Formula	Space group	Case	Theory	Remark	Result
interstitial Sn in amorphous TaN	-	atom relaxed after insertion at the largest voids, unweighted mean over sites	r2SCAN	not checked against measurements; a learned potential made the glass; the glass settled further at some sites	insertion energy relative to bulk Sn 1.92 eV
interstitial Ti in amorphous W2C	-	atom relaxed after insertion at the largest voids, unweighted mean over sites	r2SCAN	not checked against measurements; a learned potential made the glass; the glass settled further at some sites	insertion energy relative to bulk Ti -0.90 eV
one Zn interstitial in hydrogenated amorphous silicon carbide, a-SiC:H, at 42% H	-	q = +2, E_F = E_g/2 above the VBM, average of the lowest-energy sites of all cells	PBEsol on r²SCAN geometries	not checked against measurements; the glass is a bond-switching model; charge or spin leaves the guest in some cells	insertion energy relative to bulk Zn 3.96 eV; solution energy relative to an isolated Zn atom 2.37 eV
NiAl	Pm-3m	Ag on Al's site	r2SCAN	not checked against measurements	E_sol(Ag), μ_Ag = E_bulk(Ag), μ_Al = E_bulk(Al) 1.95 eV